HSE06 with spin–orbit coupling gives negative charge carriers (e⁻) in ordered Ba0.5Sr0.5Te2 (P4/nbm, #125) a highest power factor normalised by the relaxation time at 300 K with a Seebeck coefficient of magnitude no less than 100 microvolts per K of 32 ×10¹⁰ W/(m K² s).